DFT results

Ag1 Ge1 (#139) by derived from our DFT code (r2SCAN) and from the RPA on formation and cohesion (on r2SCAN's orbitals) -> excess of the RPA's formation energy over the functional's 0.109 eV per atom
Be5 Hf1 (#191) by derived from VASP (r2SCAN) and from the RPA on formation and cohesion (on r2SCAN's orbitals) -> excess of the RPA's formation energy over the functional's 0.03 eV per atom
Cu1 Pd6 Te1 (#12) by derived from our DFT code (r2SCAN) and from the RPA on formation and cohesion (on r2SCAN's orbitals) -> excess of the RPA's formation energy over the functional's -0.033 eV per atom
Hf2 Mg1 (#194) by derived from VASP (r2SCAN) and from the RPA on formation and cohesion (on r2SCAN's orbitals) -> excess of the RPA's formation energy over the functional's 0.00 eV per atom